Calculated properties

formula & symmetry & case & theory & local magnetic moment on the Fe atom in charge state 0, within its PAW sphere [Bohr magnetons] & local magnetic moment on the Fe atom in charge state -1, within its PAW sphere [Bohr magnetons] \\
\hline
monoclinic Al₇InN₈ & Cm & Fe-on-Al substitution, an ordered alloy, on the 2a site with 4 N neighbours at a mean 1.91 Å & DFT-r2SCAN & 3.90 & 3.44 \\
wurtzite GaN & P6₃mc & Fe-on-Ga substitution & DFT-r2SCAN & 3.89 & 3.42 \\
GaAl7N8 & Cm & Fe on Ga's site, an ordered alloy & DFT-r2SCAN & 3.89 & 3.42 \\